DFT results

PBEsol predicts that rhombohedral Ga3Al2N2Sb3 (space group #160) has a formation energy per atom of 0.15 eV atom⁻¹. r2SCAN gives tetragonal SrPtAs (space group #109) a formation energy per atom of -1.17 eV atom⁻¹. PBEsol predicts that monoclinic Hg4Si3GeSe4 (space group #8) has a formation energy per atom of -0.03 eV atom⁻¹. PBEsol gives orthorhombic ordered Sc0.8In0.2N (space group #71) a formation energy per atom of -1.62 eV atom⁻¹.